Computed values

formula, symmetry, functional, net magnetization [μB per atom]
NaV3Ni2O8, "Cm, #8", r²SCAN, 0.14
MnZnZrO4, P4322, r²SCAN, 0.00
MgMn5O7F, "R3m, #160", PBE+U, 0.86
MnAgGe, "I4/mmm, #139", GGA-PBEsol, 1.03